Q: What does r2SCAN give for ScTi (Pbcm)?
A: The 3d-projected electron count per Sc site in the occupied bands is 1.8, the Sc 3d-band center vs. E$_F$ (occupied states) is -1.08 eV, the 3d-projected electron count per Ti site in the occupied bands is 3.0 and the Ti 3d-band center vs. E$_F$ (occupied states) is -1.17 eV.

Task: estimate the r2SCAN result for Ba3Zn11 (Immm).
Answer: 5p-projected electron count per Ba site in the occupied bands 6.0, Ba 5p-band center vs. E$_F$ (occupied states) -13.98 eV, 3d-projected electron count per Zn site in the occupied bands 10 and Zn 3d-band center vs. E$_F$ (occupied states) -7.44 eV

Q: What does r2SCAN give for TaCoGa$_5$ (P4/mmm)?
A: The 5d-projected electron count per Ta site in the occupied bands is 4.2, the Ta 5d-band center vs. E$_F$ (occupied states) is -3.22 eV, the 3d-projected electron count per Co site in the occupied bands is 8.1, the Co 3d-band center vs. E$_F$ (occupied states) is -2.13 eV, the 4s-projected electron count per Ga site in the occupied bands is 1.0 and the Ga 4s-band center vs. E$_F$ (occupied states) is -7.51 eV.

Q: What does r²SCAN+rVV10 give for CsYGeS$_3$ (P2$_1$/m)?
A: The 5p-projected electron count per Cs site in the occupied bands is 6.0, the band center ε_5p − E$_{VBM}$ of occupied Cs states is -8.51 eV, the 4d-projected electron count per Y site in the occupied bands is 1.8, the 4s-projected electron count per Ge site in the occupied bands is 1.6, the band center ε_4s − E$_{VBM}$ of occupied Ge states is -7.16 eV and the 4p-projected electron count per Ge site in the occupied bands is 2.1.

Q: What does r²SCAN+rVV10 give for Sr$_3$Au$_4$Sb$_4$ (Immm)?
A: The 5d-projected electron count per Au site in the occupied bands is 9.7, the Au 5d-band center vs. E$_F$ (occupied states) is -4.82 eV, the 5s-projected electron count per Sb site in the occupied bands is 1.8, the Sb 5s-band center vs. E$_F$ (occupied states) is -9.39 eV, the 5p-projected electron count per Sb site in the occupied bands is 4.0 and the Sb 5p-band center vs. E$_F$ (occupied states) is -3.09 eV.

Q: What does r2SCAN give for Ca$_5$Al$_2$Ge$_2$N$_8$ (Pbcn)?
A: The 2p-projected electron count per N site in the occupied bands is 4.6 and the band center ε_2p − E$_{VBM}$ of occupied N states is -2.28 eV.

Q: What does r2SCAN give for Sc$_5$Si$_2$Bi (I4/mcm)?
A: The 3d-projected electron count per Sc site in the occupied bands is 1.9, the Sc 3d-band center vs. E$_F$ (occupied states) is -1.59 eV, the 3p-projected electron count per Si site in the occupied bands is 3.3, the Si 3p-band center vs. E$_F$ (occupied states) is -2.62 eV, the 6s-projected electron count per Bi site in the occupied bands is 1.6 and the Bi 6s-band center vs. E$_F$ (occupied states) is -11.73 eV.

Task: estimate the r2SCAN result for Mg$_2$RhAu$_4$ (I4/mmm).
Answer: 4d-projected electron count per Rh site in the occupied bands 8.7, Rh 4d-band center vs. E$_F$ (occupied states) -1.67 eV, 5d-projected electron count per Au site in the occupied bands 9.8 and Au 5d-band center vs. E$_F$ (occupied states) -4.57 eV

Q: What does r2SCAN give for VWCoIr (Pmmm)?
A: The 5d-projected electron count per Ir site in the occupied bands is 7.9 and the Ir 5d-band center vs. E$_F$ (occupied states) is -3.74 eV.

Q: What does r²SCAN+rVV10 give for C$_{13}$H$_{20}$O$_6$S (P$\bar{1}$)?
A: The 2p-projected electron count per C site in the occupied bands is 2.8, the band center ε_2p − E$_{VBM}$ of occupied C states is -4.57 eV, the 1s-projected electron count per H site in the occupied bands is 0.7, the band center ε_1s − E$_{VBM}$ of occupied H states is -4.99 eV, the 2p-projected electron count per O site in the occupied bands is 4.7 and the band center ε_2p − E$_{VBM}$ of occupied O states is -3.43 eV.

Task: estimate the r2SCAN result for MnRhAs (P$\bar{6}$2m).
Answer: 3d-projected electron count per Mn site in the occupied bands 5.5, Mn 3d-band center vs. E$_F$ (occupied states) -3.30 eV, 4d-projected electron count per Rh site in the occupied bands 8.3, Rh 4d-band center vs. E$_F$ (occupied states) -3.16 eV, 4s-projected electron count per As site in the occupied bands 1.6 and As 4s-band center vs. E$_F$ (occupied states) -12.66 eV

Task: estimate the r2SCAN result for ScPd4Sb (C2/m).
Answer: 5p-projected electron count per Sb site in the occupied bands 3.4 and Sb 5p-band center vs. E$_F$ (occupied states) -4.38 eV

Task: estimate the r²SCAN+rVV10 result for BaNiSi (P4/nmm).
Answer: 5p-projected electron count per Ba site in the occupied bands 6.0, Ba 5p-band center vs. E$_F$ (occupied states) -13.90 eV, 3d-projected electron count per Ni site in the occupied bands 8.9, Ni 3d-band center vs. E$_F$ (occupied states) -2.33 eV, 3p-projected electron count per Si site in the occupied bands 3.5 and Si 3p-band center vs. E$_F$ (occupied states) -2.83 eV

Task: estimate the r2SCAN result for Ti2Mn3Co (R-3m).
Answer: 3d-projected electron count per Ti site in the occupied bands 2.9, Ti 3d-band center vs. E$_F$ (occupied states) -1.64 eV, 3d-projected electron count per Mn site in the occupied bands 5.8, Mn 3d-band center vs. E$_F$ (occupied states) -2.26 eV, 3d-projected electron count per Co site in the occupied bands 7.8 and Co 3d-band center vs. E$_F$ (occupied states) -2.24 eV

Task: estimate the r2SCAN result for Co$_6$Ni$_5$Ir (Cmmm).
Answer: 3d-projected electron count per Co site in the occupied bands 7.7, Co 3d-band center vs. E$_F$ (occupied states) -2.98 eV, 3d-projected electron count per Ni site in the occupied bands 8.8, Ni 3d-band center vs. E$_F$ (occupied states) -2.34 eV, 5d-projected electron count per Ir site in the occupied bands 8.1 and Ir 5d-band center vs. E$_F$ (occupied states) -3.61 eV

Q: What does r2SCAN give for Pb$_2$Y$_2$O$_7$ (Fd$\bar{3}$m)?
A: The 6s-projected electron count per Pb site in the occupied bands is 0.9, the band center ε_6s − E$_{VBM}$ of occupied Pb states is -7.06 eV, the 6p-projected electron count per Pb site in the occupied bands is 0.9, the band center ε_6p − E$_{VBM}$ of occupied Pb states is -3.52 eV, the 4d-projected electron count per Y site in the occupied bands is 1.1 and the band center ε_4d − E$_{VBM}$ of occupied Y states is -2.46 eV.

Task: estimate the r2SCAN result for La$_2$IrZnC (P4/mmm).
Answer: 5d-projected electron count per La site in the occupied bands 2.2, La 5d-band center vs. E$_F$ (occupied states) -2.34 eV, 4f-projected electron count per La site in the occupied bands 0.2, La 4f-band center vs. E$_F$ (occupied states) -1.88 eV, 5d-projected electron count per Ir site in the occupied bands 7.5 and Ir 5d-band center vs. E$_F$ (occupied states) -3.18 eV

Q: What does r²SCAN+rVV10 give for K$_3$Sm$_2$DyS$_6$ (C2/m)?
A: The 3p-projected electron count per K site in the occupied bands is 6.0, the band center ε_3p − E$_{VBM}$ of occupied K states is -12.66 eV, the 5d-projected electron count per Sm site in the occupied bands is 1.8, the 5d-projected electron count per Dy site in the occupied bands is 1.8, the 3p-projected electron count per S site in the occupied bands is 4.9 and the band center ε_3p − E$_{VBM}$ of occupied S states is -1.37 eV.

Task: estimate the r²SCAN+rVV10 result for As$_4$Te$_3$ (R$\bar{3}$m).
Answer: 5p-projected electron count per Te site in the occupied bands 4.1 and Te 5p-band center vs. E$_F$ (occupied states) -3.34 eV

Task: estimate the r²SCAN+rVV10 result for Tl2Cd3Cl8 (C2/m).
Answer: 6s-projected electron count per Tl site in the occupied bands 2.0, band center ε_6s − E$_{VBM}$ of occupied Tl states -2.77 eV, 6p-projected electron count per Tl site in the occupied bands 0.7, 4d-projected electron count per Cd site in the occupied bands 10, band center ε_4d − E$_{VBM}$ of occupied Cd states -6.96 eV and 3p-projected electron count per Cl site in the occupied bands 5.6

Task: estimate the r2SCAN result for Hf$_2$Co$_2$Al (Immm).
Answer: 5d-projected electron count per Hf site in the occupied bands 3.1, Hf 5d-band center vs. E$_F$ (occupied states) -2.47 eV, 3d-projected electron count per Co site in the occupied bands 7.9, Co 3d-band center vs. E$_F$ (occupied states) -1.92 eV, 3p-projected electron count per Al site in the occupied bands 2.4 and Al 3p-band center vs. E$_F$ (occupied states) -3.31 eV

Task: estimate the r2SCAN result for Dy$_2$Fe$_{12}$P$_7$ (Pm).
Answer: 5d-projected electron count per Dy site in the occupied bands 2.6, Dy 5d-band center vs. E$_F$ (occupied states) -3.73 eV, 3d-projected electron count per Fe site in the occupied bands 6.8, Fe 3d-band center vs. E$_F$ (occupied states) -2.91 eV, 3p-projected electron count per P site in the occupied bands 3.9 and P 3p-band center vs. E$_F$ (occupied states) -5.30 eV

Task: estimate the r²SCAN+rVV10 result for C18H20MnN4O8 (P-1).
Answer: 2p-projected electron count per C site in the occupied bands 2.4, band center ε_2p − E$_{VBM}$ of occupied C states -6.75 eV, 2p-projected electron count per O site in the occupied bands 4.8 and band center ε_2p − E$_{VBM}$ of occupied O states -5.22 eV

Q: What does r2SCAN give for Y$_5$In$_3$Al (P6$_3$/mcm)?
A: The 3p-projected electron count per Al site in the occupied bands is 2.0 and the Al 3p-band center vs. E$_F$ (occupied states) is -2.02 eV.

Task: estimate the r2SCAN result for InGaN2 (Pmc21).
Answer: 4p-projected electron count per Ga site in the occupied bands 1.0, band center ε_4p − E$_{VBM}$ of occupied Ga states -3.46 eV, 2p-projected electron count per N site in the occupied bands 4.2 and band center ε_2p − E$_{VBM}$ of occupied N states -2.60 eV

Q: What does r²SCAN+rVV10 give for C7H7Cl2NO2S (P-1)?
A: The 2p-projected electron count per N site in the occupied bands is 4.0, the band center ε_2p − E$_{VBM}$ of occupied N states is -5.51 eV, the 3p-projected electron count per S site in the occupied bands is 1.5, the band center ε_3p − E$_{VBM}$ of occupied S states is -7.37 eV, the 3p-projected electron count per Cl site in the occupied bands is 5.1 and the band center ε_3p − E$_{VBM}$ of occupied Cl states is -3.30 eV.

Q: What does r2SCAN give for Ca2Ge (Pnma)?
A: The 4s-projected electron count per Ge site in the occupied bands is 1.7, the band center ε_4s − E$_{VBM}$ of occupied Ge states is -7.53 eV, the 4p-projected electron count per Ge site in the occupied bands is 4.5 and the band center ε_4p − E$_{VBM}$ of occupied Ge states is -1.22 eV.

Task: estimate the r2SCAN result for NiGa4Al (I4/mcm).
Answer: 3p-projected electron count per Al site in the occupied bands 2.0 and Al 3p-band center vs. E$_F$ (occupied states) -4.89 eV

Task: estimate the r2SCAN result for BaCuMnS$_3$ (Cmcm).
Answer: 5p-projected electron count per Ba site in the occupied bands 6.0, Ba 5p-band center vs. E$_F$ (occupied states) -12.84 eV, 3d-projected electron count per Cu site in the occupied bands 9.6, Cu 3d-band center vs. E$_F$ (occupied states) -2.32 eV, 3d-projected electron count per Mn site in the occupied bands 5.3 and Mn 3d-band center vs. E$_F$ (occupied states) -3.32 eV

Q: What does r²SCAN+rVV10 give for BiScS$_2$ (P1)?
A: The 6s-projected electron count per Bi site in the occupied bands is 1.9, the band center ε_6s − E$_{VBM}$ of occupied Bi states is -10.96 eV, the 6p-projected electron count per Bi site in the occupied bands is 2.7, the 3d-projected electron count per Sc site in the occupied bands is 1.6, the 3p-projected electron count per S site in the occupied bands is 4.8 and the band center ε_3p − E$_{VBM}$ of occupied S states is -3.45 eV.

Task: estimate the r2SCAN result for Y$_3$Ga$_2$Sn$_2$ (Immm).
Answer: 5s-projected electron count per Sn site in the occupied bands 1.2, Sn 5s-band center vs. E$_F$ (occupied states) -7.88 eV, 5p-projected electron count per Sn site in the occupied bands 2.9 and Sn 5p-band center vs. E$_F$ (occupied states) -2.65 eV

Q: What does r²SCAN+U give for CuNi$_2$SbO$_6$ (P1)?
A: The 5p-projected electron count per Sb site in the occupied bands is 1.0, the band center ε_5p − E$_{VBM}$ of occupied Sb states is -5.30 eV, the 2p-projected electron count per O site in the occupied bands is 5.1 and the band center ε_2p − E$_{VBM}$ of occupied O states is -3.35 eV.